DFT results

formula; case; functional; remark; formation energy relative to H2O(g) and H2(g) [eV]; shift in adsorption energy vs. the clean surface (positive if weaker) [eV]
atomic O adsorbed on Ru(10-15) precovered with 8.9 CO per nm²; 1.35 nm² cell; r2SCAN+rVV10//rev-vdW-DF2; "the same calculation in rev-vdW-DF2 missed its lab check on clean surfaces; the layer rearranges into a higher form than its reference, and a lower one may exist; the search may have missed a lower arrangement of the layer"; 0.09; 0.91